GeSb2Se2Te2 (R-3m) (+3% biaxial strain in the (0001) plane) was studied in r²SCAN, where its volume per atom equals 28.0 Å^3/atom.

Within SevenNet-0 (machine-learned potential), monoclinic Li2CSe3 (C2/m, No. 12) is found to have a volume per atom of 22.4 Å^3/atom.